{"formula": "LiTaO₂", "sg": "P6₃/mmc", "xc": "r2SCAN", "mean atomic volume [Å³/atom]": 9.5}
{"formula": "ZrSn₃S₈", "sg": "R-3m", "xc": "GAM", "me* [m0]": 0.53}
{"formula": "CaSiAs₂", "sg": "I-42d", "xc": "PBE0", "theoretical bandgap energy [eV]": 2.22}
{"formula": "Rh₅Sn", "sg": "R32", "xc": "vdW-DF3-opt2", "theoretical bandgap energy [eV]": 0.00}
{"formula": "TiTaCr₄", "sg": "F-43m", "case": "ε_biax = +2% in the (110) plane, all other strains zero", "xc": "MACE-MPA-0 (machine-learned potential)", "remark": "without LO-TO splitting", "highest-frequency Γ mode without LO–TO splitting [1/cm]": 280}
{"formula": "AlGa3N3As", "sg": "Cm", "xc": "HSE06", "theoretical bandgap energy [eV]": 0.00}
{"formula": "SiSn", "sg": "P6₃mc", "case": "+2% equibiaxial strain in (0001)", "xc": "PET-OMAD-S (machine-learned potential)", "remark": "without LO-TO splitting", "highest-frequency Γ mode without LO–TO splitting [1/cm]": 334}
{"formula": "SrCaPt₃Zn", "sg": "R3m", "case": "at p = 15 GPa", "xc": "r2SCAN", "mean atomic volume [Å³/atom]": 17.2}
{"formula": "InAlP₂", "sg": "P3m1", "xc": "GFN1-xTB (tight binding)", "mean atomic volume [Å³/atom]": 23.8}
{"formula": "ZrNb₂C", "sg": "Cmmm", "xc": "PBEsol", "electronic DOS in a window of about ±0.2 eV centered on the Fermi energy [states/eV per atom]": 0.599, "avg. Fermi velocity vF [10⁵ m/s]": 3.233, "free-carrier plasma energy averaged over all directions [eV]": 3.945, "orientation-averaged ρλ product [10⁻¹⁶ Ω m²]": 14.23}
{"formula": "Ga4TeS3H4", "sg": "P1", "xc": "r2SCAN+D3(BJ)", "directionally averaged hole effective mass (harmonic mean) [m0]": 0.330, "highest Γ-point phonon frequency of the simulation cell [1/cm]": 4358}
{"formula": "Mo₂TiSi₃", "sg": "Amm2", "xc": "HSE06", "formation enthalpy [eV/atom]": -0.44}
{"formula": "Cs2Sn2Cl5I", "sg": "Amm2", "case": "-2% biaxial strain in the (001) plane", "xc": "PBEsol", "remark": "without LO-TO splitting", "highest-frequency Γ mode without LO–TO splitting [1/cm]": 225}
{"formula": "HgSn", "sg": "Pm-3m", "xc": "PBEsol", "mean atomic volume [Å³/atom]": 24.7}
{"formula": "D03 Fe₃Ga", "case": "+2.25% shear deformation between [001] and [110]", "xc": "r2SCAN", "min. optical phonon freq. at Γ (imag. as negative) [1/cm]": 184.2}
{"formula": "CaPb₂Te₃", "sg": "Immm", "xc": "PBEsol", "remark": "doubtful: it relaxed to a cell whose proportions differ from the given one's by over 8%", "mean clamped-ion dielectric constant": 16.72, "isotropically averaged refractive index n(λ → ∞)": 4.089}